Simulation summary

## hydroxylated α-Al2O3(0001), with 15.3 bridging OH per nm², reaction O-SiH(NMe2)2* + H2O → O-SiH(NMe2)(OH)* + HNMe2 (co-reactant's ligand exchange; following O-H* + SiH(NMe2)3 → O-SiH(NMe2)2* + HNMe2; the grafted Si is bonded to one O of the surface), 1.37 nm² cell
r²SCAN+rVV10 results
equilibrium length of the product's newly created Si-O bond: 1.65 Å